Simulation summary

* rhombohedral perovskite LAO, Cr dopant on an Al site, net spin 2 μB at charge +1 and 3 μB at charge 0: HSE06 + one-dimensional multiphonon theory (remark: depends on where the coupling is taken; such values missed their lab check badly, and real capture can be far faster) σp(T = 300 K) for direct multiphonon capture of a hole at a defect of charge 0 2e-16 cm², σp(T = 150 K) for direct multiphonon capture of a hole at a defect of charge 0 2.2e-16 cm², σp(T = 450 K) for direct multiphonon capture of a hole at a defect of charge 0 2.1e-16 cm², Cp (300 K, direct multiphonon capture, defect charge q = 0 before capture) 1.4e-09 cm³/s, local Arrhenius activation energy of the cross-section for capturing a hole at charge 0, near 300 K 0.00 eV
* amorphous In-Zn-O with In:Zn = 1:5, Zn atom (bonded to 3 O; to 4 O without the defect; 1.76 Å from the defect) at an O vacancy (charge 0; the missing O was bonded to 4 Zn; nearest metals Zn at 1.6 Å, Zn at 1.7 Å, Zn at 1.8 Å, Zn at 2.0 Å and Zn at 3.4 Å): r2SCAN (remark: not checked against measurements; a learned potential made the glass; with the core hole its sign may differ) ΔEB(Zn 1s, initial state) with respect to the pristine-film Zn average 0.55 eV, change in the atom's initial-state Zn 1s binding energy on introducing the defect 0.46 eV
* complex of hydrogen with silicon-site phosphorus close to where Si2N2O meets (001)-oriented Si, 3.5 Å into the Si from interface 1: TASK (remark: one site in one model; shallow levels aren't counted) equilibrium charge state at EF = E_VBM of Si 2 e, q at EF = E_CBM of Si 1 e
* a single B adatom on Rh(111): PBEsol closest Rh separation at the energetically most favourable adsorption site 1.96 Å, adatom z coordinate at its ground-state site, with the clean surface's topmost atom at z = 0 1.13 Å, QTAIM (Bader) charge at the minimum-energy site 0.37 e, Hirshfeld spin moment (absolute value) of the adsorbed atom at its global-minimum adsorption site 0.00 μ_B, relative energy of the hcp site with respect to the fcc site -0.250 eV
* amorphous In-Ga-Zn-O (In:Ga:Zn = 5:1:6), In atom (bonded to 6 O; 2.62 Å from the defect) at interstitial H (charge -1; as a hydroxyl; nearest metals Zn at 2.4 Å, Zn at 2.4 Å, In at 2.6 Å, In at 2.7 Å and Ga at 3.1 Å): r2SCAN (remark: not checked against measurements; a learned potential made the glass; it may ionize in a larger cell; metals trap two of the electrons, and in HSE06 such forms are almost never as stable as charge +1; without the cell's charged background, about 0.2 eV higher per unit of positive charge; with the core hole its sign may differ) ΔEB(In 1s, initial state) with respect to the pristine-film In average 0.02 eV, change in the atom's initial-state In 1s binding energy on introducing the defect -0.14 eV
* short-circuited TiN(111)/Al0.67Sc0.33N(0001)/TiN(111) capacitor with a wurtzite film and Ti-terminated electrodes, 8 cation planes thick, ordered alloy with zigzag chains of the rarer cation, rock-salt TiN strained to fit the film, abrupt single-domain model, polarized from bottom to top, with one added N atom in the layer of cation plane 2 from the bottom, one per 55 Å², neutral cell, planes counted from the interface that the polarization points away from: r²SCAN+rVV10 (remark: not checked against measurements; the electrode is strained by up to 5.6%) out-of-plane polar offset Δz(cation–anion) at cation plane 7 0.51 Å, out-of-plane polar offset Δz(cation–anion) at cation plane 8 0.55 Å
* amorphous In-Zn-O with In:Zn = 1:2, In atom (bonded to 6 O; 3.67 Å from the defect) at an O vacancy holding one H (charge +1; as H on metal; the missing O was bonded to 1 In and 3 Zn; nearest metals Zn at 1.7 Å, In at 1.9 Å, Zn at 2.2 Å, Zn at 2.7 Å and In at 3.3 Å): r2SCAN (remark: such values missed their lab check, which had only other elements; a learned potential made the glass; the sign means little, as η is near 1) ¹¹⁵In quadrupole coupling C_Q (eQV_zz/h) -105 MHz, EFG asymmetry parameter η 0.99
* zincite (zinc(II) oxide), Al dopant on a Zn site neighboring a Cu dopant on a Zn site, charge +1, spin 1/2, about Cs symmetry, nucleus: O with 1 Cu at 1.93 Å and 3 Zn at 1.97 to 1.99 Å, 1.93 Å from the atom with the most spin, mean of 2 alike: DD-PBE0 on HSE06 geometries isotropic part of the ¹⁷O hyperfine tensor -14.7 MHz, ¹⁷O anisotropic hfi parameter (A∥ − a)/2 -10.0 MHz, nuclear quadrupole coupling constant of ¹⁷O -0.91 MHz, integrated spin magnetization in the atom's Voronoi volume 0.054 electrons
* O-substituted NbN(100) (10.3 N per nm² replaced, starting from the bare surface), reaction N(surface) + H2O(g) + 1/2 H2(g) → O(surface) + NH3(g), 0.78 nm² cell: rev-vdW-DF2//r²SCAN+rVV10 (remark: not checked against measurements; a rebuilt layer, which a real surface needn't reach) mean reaction energy between zero coverage and this coverage -0.32 eV, average ΔE of reaction over the coverage range from 7.7 per nm² to the present coverage -0.43 eV
* ordered Ga0.75Al0.25P [P-43m, cubic], Co dopant on a Ga site, an ordered alloy: r2SCAN Bader charge of the Co atom in charge state +1 0.43 e, Bader charge of the Co atom in charge state -1 0.60 e, Bader charge of the Co atom in charge state -2 0.42 e
* molybdenum [Im-3m, cubic], (100) cleavage through a layer of substitutional La on Mo sites, 2.52 La per nm² or 1 per 4 primitive cells of the plane, neutral cell, cut between atomic planes 1.58 Å apart, with La on the relaxed surface after cleaving: r2SCAN (remark: r2SCAN probably overstates the clean faces' magnetism) q_Bader(La) 1.14 e, nearest La–Mo separation 3.252 Å, height of lanthanum relative to the outermost substrate atom 0.98 Å
* monoclinic hafnia, N dopant on an O site neighboring a Sc dopant on a Hf site, charge +1, spin 1/2, on the O site with 3 Hf at a mean 2.08 Å, about C1 symmetry, nucleus: Hf with 7 O at 2.07 to 2.26 Å, 3.1 Å from the atom with the most spin: PBEsol on HSE06 geometries (remark: the isotropic part lacks core polarization) A_iso(¹⁷⁷Hf) 21.2 MHz, ¹⁷⁷Hf dipolar HFC A_dip (A∥ = A_iso + 2A_dip) 1.88 MHz
* titanium monosilicide [Pnma, orthorhombic], W_i migration, axes b < c < a: PBEsol on r²SCAN geometries (remark: not checked against measurements) energy of the true interstitial relative to the lowest-energy configuration, in which it occupies a host site 0.78 eV
* bare Pt(111) substrate, ordered monolayer of the phosphonic acid C8H19O3P (R-PO(OH)2 → RPO3* + H2, R = octyl): rev-vdW-DF2 (remark: this kind of calculation missed its lab check) packing density with the lowest energy per molecule among 3.75, 4.28 and 5 4.28 molecules/nm²
* bixbyite indium(III) oxide [Ia-3, cubic], C dopant on an O site neighboring a F dopant on an O site, charge +1, C1 symmetry, local vibrational mode: the highest of 3, mainly a stretch of In-C: r2SCAN (remark: its lab check passed, but had no case like this) wave number within the harmonic approximation 715 cm⁻¹, vibrational frequency in the harmonic approximation with the defect's C labelled as ¹³C rather than ¹²C 695 cm⁻¹, ω_harm (¹⁶O→¹⁸O, one O at 1.58 Å from defect C) 709 cm⁻¹
* gas-phase ion-pair formation e⁻ + Pt(CO)2(NMe3) → Pt(CO)2⁻ + NMe3⁺ + e⁻: B2GP-PLYP-D3(BJ)//ωB97X-D3(BJ) (remark: not checked against measurements) thermochemical threshold Eth(0 K) 7.59 eV
* Hf–O bond cleavage in Hf(OH)F2-OHf(OH)3 (a cluster model of HfO2) by HF together with H3O⁺ in aqueous solution, 3 further explicit waters, etchant at 1 mol/L, its parts already together, a path on which the metal first binds the new group: ωB97M-V/C-PCM//B3LYP-D4 (remark: this method missed its lab check; the change with temperature is unreliable; the metal has fewer neighbors than in many solids, so may react far more easily than its film; the metal may hold too few waters; ωB97M-V's barriers on metals are below measured ones; forms with a further bridge, which can be much lower, were left out) log10 k (Eyring, per bond, k in s⁻¹, 80 °C, 1 M preassociated etchant) 6.2
* amorphous Ga-Zn-O with Ga:Zn = 2:1, O atom (bonded to 2 Ga and 1 Zn; 3.38 Å from the defect) at interstitial H (charge -1; as a hydroxyl; nearest metals Zn at 2.3 Å, Ga at 2.4 Å, Zn at 2.9 Å, Ga at 2.9 Å and Ga at 3.1 Å): r2SCAN (remark: such values missed their lab check; a learned potential made the glass; metals trap two of the electrons; includes a lasting rearrangement of the glass) ¹⁷O quadrupole coupling constant (C_Q) 5.29 MHz, EFG asymmetry parameter η 0.80
* an extra Ir atom in amorphous TiSi2O6, mean over cells' lowest sites: DD-PBE0 on r²SCAN geometries (remark: not checked against measurements; a learned potential made the glass) E(3+/2+) - E_VBM 2.65 eV, E(2+/+) - E_VBM 3.43 eV, E(+/0) - E_VBM 4.40 eV, E(0/-) - E_VBM 5.10 eV
* added oxygen atom in amorphous Ru50Zr50, in one cell, at the highest saddle of the easiest endless path, with nearby atoms Zr 2.07, Zr 2.10, Ru 2.11, Ru 2.13 Å away, without zero-point energy: PBEsol on rescaled r²SCAN geometries (remark: not checked against measurements; for H in metallic glasses such barriers are mostly above the measured ones; a learned potential made the glass) overall activation barrier per atom for permeation from triplet O2 in the gas phase -2.85 eV, energy barrier to diffusion E_diff 1.79 eV
* outward diffusion of N at the Al-terminated γ-TiAl(110) surface, indices of the four-atom cell, the most weakly bound atom of an adsorbed layer of 4.4 N atoms/nm² (3 per cell), with the others left on the surface, from its most stable site 2.15 to 5 Å deep to that up to 2.15 Å deep: BEEF-vdW on rescaled rev-vdW-DF2 geometries (remark: not checked against measurements; the shallow and deep sites lie at nearly one depth) energy barrier for the entire pathway, neglecting zero-point vibrational energy 2.06 eV
* reaction Ru(acac)3* → Ru(acac)2* + acac* on Al-terminated RuAl(100) precovered with 14.9 Al per nm², 1.61 nm² cell, acac: acetylacetonate: r²SCAN+rVV10//rev-vdW-DF2 (remark: the same calculation in rev-vdW-DF2 missed its lab check on clean surfaces' barriers; the layer is metastable) forward activation barrier from the adsorbed reactant 0.36 eV, transition-state energy referenced to the vapor-phase reactant -3.72 eV
* aqueous-phase germanium–oxygen bond cleavage by HCl in germanium modeled as the Ge(GeH3)3–OH cluster, 3 further explicit waters, etchant at 1 mol/L, its parts already together, direct path with no adduct: ωB97M-V/SMD//B3LYP-D4 (remark: this method missed its lab check; the change with temperature is unreliable; a deeper minimum may come first, from which it would be higher) Gibbs energy of activation at 80 °C taken as the largest increase from the reactants or any preceding minimum 34.3 kJ mol⁻¹, log10 k (Eyring, per bond, k in s⁻¹, 80 °C, 1 M preassociated etchant) 7.8
* N_O defect near the interface between amorphous Al2O3 and the amorphous InGaZn4O7 beneath it, 0.3 Å into the amorphous Al2O3 from interface 1, at a site bonded to 1 Al + 1 Ga + 2 Zn: HISS (remark: one site in one model; a metastable level in HSE06; includes a wider rearrangement of the stack; the same calculation in HSE06 missed its lab check) 0/-1 CTL referenced to the VBM of amorphous InGaZn4O7 1.78 eV